Formula; Symmetry; System; Theory; Result
Sr9Sb2Se6; P-31m, No. 162; -; r²SCAN+rVV10; mean atomic volume 34.6 Å³/atom
niobium copper boride (NbCuB); Cmcm, No. 63; -; DFT (r2SCAN); "ρ 8.01 g/cm^3; cohesive energy (E_coh) 5.94 eV atom⁻¹; density of states at the Fermi level 0.374 per eV per atom"
CN|Ge1Si1|Br at −2.5% strain with 20×10¹² holes per cm²; -; -; VASP (PBE, rigid bands); Stark shift of the band gap 54 meV
Tl8Si3Te3Se7; P1, No. 1; -; DD-r²SCANH with spin-orbit coupling; excess of the smallest direct bandgap over the fundamental bandgap at the DD-r2SCANH level 0.07 eV
SrCdSiS4; Ama2, No. 40; -; DFT (r2SCAN); magnetic moment 0.00 μ_B/atom
intermetallic ZrCd3; Pm-3m, No. 221; -; DFT (r2SCAN); "ρ 8.44 g/cm^3; ΔE vs. competing phases -19 meV per atom; cohesive energy (E_coh) 2.36 eV atom⁻¹; density of states at the Fermi level 0.76 per eV per atom"
calcium cadmium sulfide (Ca3CdS4); Pm-3m, No. 221; -; r²SCAN+rVV10; magnetic moment 0.00 μ_B/atom
tantalum molybdenum carbide (TaMoC2); R-3m, No. 166; (10-17)-oriented surface; r²SCAN+rVV10; surface energy 2.08 J m-2